rev-vdW-DF2 run on ordered Mo0.5W0.5S1.75Te0.25 (space group P3m1), +1.6% strain applied along the [11-20] axis (remark: doubtful: the gap is so narrow that the bands may be inverted) finished: direction-averaged hole mass m_h (harmonic mean) = 1.122 m0
DFT (LDA) run on C14H4S12 (space group P-1), (001)-plane biaxial strain: -3% (remark: doubtful) finished: direction-averaged hole mass m_h (harmonic mean) = 1.408 m0